DD-PBE0 on HSE06 geometries gives Sc_Ti in anatase TiO2 (No. 141) (charge 0, spin 1/2, about C2v symmetry, nucleus: Ti with 6 O at 1.83 to 2.09 Å, 2.09 Å from the atom with the most spin, mean of 2 alike) (remark: a lower, rearranged state exists) an isotropic ⁴⁷Ti hyperfine coupling a of 2.75 MHz, an axial ⁴⁷Ti hyperfine coupling b (A∥ = a + 2b) of -0.17 MHz, a quadrupole coupling eQVzz/h of ⁴⁷Ti of 22.1 MHz and a net spin on the atom (in its Voronoi cell) of -0.022 electrons.
hybrid DFT (HSE06) predicts that Ni_Ti in tetragonal SrTiO3 (charge -1, spin 1/2, about C1 symmetry, nucleus: Ti with 6 O at 1.84 to 2.04 Å, 3.88 Å from the atom with the most spin, mean of 2 alike) (remark: hardly checked against measurements for such a metal; some of the distortion may be the host's own) has an isotropic ⁴⁷Ti hyperfine coupling a of -6.87 MHz and an axial ⁴⁷Ti hyperfine coupling b (A∥ = a + 2b) of -0.94 MHz.
r²SCAN on HSE06 geometries gives C_O–Ti_Hf in m-HfO2 (charge -1, spin 1/2, on the O site with 4 Hf at a mean 2.20 Å, about C1 symmetry, nucleus: Ti with 6 O at 1.93 to 2.36 Å and 1 C at 1.98 Å, part of the defect, 1.98 Å from the atom with the most spin) (remark: transition-metal guests' couplings missed their lab check; this charge is never the stable one; much of the isotropic part may be the PAW potential's error; the orbital term is left out, and may be large; in a test radical the isotropic part was over 25% off the all-electron value) an isotropic ⁴⁷Ti hyperfine coupling a of 4.89 MHz.